First-principles data

Task: estimate the MACE-MPA-0 (machine-learned potential) result for tetragonal Al5 Co1 Ni1 Ru3 [P4mm, No. 99].
Answer: V/N 12.9 Å³ per atom

Q: What does r2SCAN give for the (10-10) surface of Mg2Co3Ga [P63/mmc] (4.2 Å film)?
A: The net magnetization is 0.71 Bohr magnetons per atom.